{"formula": "In2AlPAs2", "sg": "P-3m1", "case": "(10-10) surface, 10.0 Å film", "xc": "r²SCAN", "workfunction [eV]": 4.4}
{"formula": "Ba2UNiO6", "sg": "Fm-3m", "xc": "PBEsol+U", "magnetic moment per atom [Bohr magnetons per atom]": 0.2}
{"formula": "Y4AlZn5", "sg": "Amm2", "xc": "PBEsol", "mean atomic volume [Å³ per atom]": 21}
{"formula": "GaAl3N3Sb", "sg": "P3m1", "xc": "HISS+SOC", "density of states within about 0.2 eV of the Fermi energy [states/eV per atom]": 0.086}
{"formula": "RhSn4", "sg": "I41/acd", "case": "(001) surface, 17.4 Å film", "xc": "PBEsol", "remark": "doubtful", "density of states within about 0.2 eV of the Fermi energy [states/eV per atom]": 0.337}
{"formula": "NbMo3Fe8", "sg": "P3m1", "case": "Mn substituting for Fe (site 4 of 4), 1 in 24", "xc": "r²SCAN", "remark": "doubtful", "substitution energy E_sub [eV]": 0.3}
{"formula": "selenium monosulfide (SeS)", "sg": "P212121", "case": "Sb_{S} defect (site 2 of 2), 1 in 16", "xc": "HSE06+D3(BJ)", "substitution energy E_sub [eV]": 0.6}
{"formula": "Fe2Co5Ni2Pd3", "sg": "C2/m", "xc": "EAM (force field)", "shear sound speed (polycrystalline) [km s⁻¹]": 2.337, "Debye temperature (elastic) [K]": 339.5}
{"formula": "LaRhAsF", "sg": "P4/nmm", "case": "(100) surface, 12.0 Å film", "xc": "MS-B86bl", "calculated VBM–CBM gap [eV]": 0.0}
{"formula": "Ba2MgAs2", "sg": "Ibam", "case": "C_{As} defect, 1 in 12", "xc": "r2SCAN+D3(BJ)", "remark": "doubtful: differences from other cells or methods may come from unequal k-meshes, smearings or other settings", "highest spin moment of any atom [Bohr magnetons]": 0.566}
{"formula": "InAlSe3", "sg": "R3m", "case": "sheet, 1 layer", "xc": "LDA+SOC", "hole effective mass (harmonic mean over directions) [m0]": 0.352}
{"formula": "A15 Ta3Sn", "case": "W_{Ta} defect, 1 in 24", "xc": "HSE06", "substitution energy E_sub [eV]": 0.3}
{"formula": "LaYBi", "sg": "P4/nmm", "case": "(100) face, 4.6 Å film", "xc": "LDA", "density of states within about 0.2 eV of the Fermi energy [states/eV per atom]": 1.705}
{"formula": "Ag2Al2STe3", "sg": "C2", "case": "As substituting for S, 1 in 4", "xc": "PBE0", "calculated largest eigenvalue gap in the neighborhood of the Fermi level [eV]": 1.309, "net μ_spin per cell [Bohr magnetons]": 1, "highest spin moment of any atom [Bohr magnetons]": 0.297}
{"formula": "CaTi2O4-type iron(II) chromite", "case": "neutral Cr_{Fe} defect, 42-atom cell", "xc": "r²SCAN", "average outward relaxation of the first-neighbor shell around the defect [Å]": 0.013, "greatest distance moved by any host atom [Å]": 0.057}
{"formula": "Ba2NiZn", "sg": "R3m", "case": "(11-20) surface, 6.5 Å film", "xc": "HSE06", "calculated VBM–CBM gap [eV]": 0.0}
{"formula": "HfWTi2O8", "sg": "C2/m", "xc": "r2SCAN+D3(BJ)", "density of states within about 0.4 eV of the Fermi energy [states/eV per atom]": 0.297, "spin polarization ratio near the Fermi energy [%]": 73.44, "highest spin moment of any atom [Bohr magnetons]": 0.734}
{"formula": "In2SnBi2", "sg": "C2/m", "case": "Tl_{In} defect (2-fold site), 1 in 12", "xc": "BEEF-vdW", "remark": "doubtful", "density of states within about 0.4 eV of the Fermi energy [states/eV per atom]": 0.461}
{"formula": "TaNb3Ni8Cu4", "sg": "Fmm2", "xc": "PET-OMat-S (machine-learned potential)", "shear sound speed (polycrystalline) [km s⁻¹]": 2.663, "Debye temperature (elastic) [K]": 381.8}
{"formula": "In4AlPAs4", "sg": "Cm", "xc": "r²SCAN", "calculated largest eigenvalue gap in the neighborhood of the Fermi level [eV]": 0.631, "calculated E_LUMO − E_HOMO [eV]": 0.631}
{"formula": "Ti4InSiC2", "sg": "P-6m2", "case": "(11-20) face, 6.1 Å film", "xc": "vdW-DF2", "workfunction [eV]": 3.8}
{"formula": "BaPt2As2", "sg": "I4/mmm", "case": "neutral Pt_{As} defect (6-fold site), 30-atom cell", "xc": "r²SCAN", "density of states within about 0.4 eV of the Fermi energy [states/eV per atom]": 0.364}
{"formula": "CrSi4P4", "sg": "P1", "case": "neutral V_{P} defect (site 3 of 4), 36-atom cell", "xc": "PBEsol", "density of states within about 0.4 eV of the Fermi energy [states/eV per atom]": 0.248, "spin polarization ratio near the Fermi energy [%]": -66.38, "net μ_spin per cell [Bohr magnetons]": 9, "highest spin moment of any atom [Bohr magnetons]": 2.315}
{"formula": "CaNi3Al2", "sg": "P6/mmm", "xc": "HISS", "density of states within about 0.4 eV of the Fermi energy [states/eV per atom]": 0.260}
{"formula": "Pd4P", "sg": "I41/a", "case": "(110) face, 5.4 Å film", "xc": "r²SCAN", "surface energy per unit area [J/m²]": 1.4}
{"formula": "pyrochlore-type indium disilicate", "case": "Li_{Si} defect, 1 in 8", "xc": "r2SCAN+rVV10", "net μ_spin per cell [Bohr magnetons]": 3, "highest spin moment of any atom [Bohr magnetons]": 0.245}
{"formula": "CaMnRuSi2", "sg": "I-4m2", "case": "(100) face, 7.9 Å film", "xc": "r²SCAN", "magnetic moment per atom [Bohr magnetons per atom]": 0.7}
{"formula": "In2Al3P5", "sg": "R3m", "case": "(11-20) surface, 6.0 Å film", "xc": "HSE06", "calculated smallest direct gap [eV]": 1.247}
{"formula": "L12 TiCo3", "sg": "Pm-3m", "case": "Li substituting for Co, 1 in 24", "xc": "r²SCAN", "remark": "doubtful", "density of states within about 0.4 eV of the Fermi energy [states/eV per atom]": 0.682, "spin polarization ratio near the Fermi energy [%]": -85.86, "net μ_spin per cell [Bohr magnetons]": 20.2, "highest spin moment of any atom [Bohr magnetons]": 1.421}
{"formula": "LaPt2SnP", "sg": "P4/nmm", "case": "(110) face, 4.5 Å film", "xc": "r²SCAN", "surface energy per unit area [J/m²]": 0.9}
{"formula": "LiFeSnPbO6", "sg": "R3", "xc": "SevenNet-0 (machine-learned potential)", "bulk modulus K [GPa]": 93}
{"formula": "V4CrW", "sg": "P2/m", "xc": "r²SCAN", "mean atomic volume [Å³ per atom]": 13}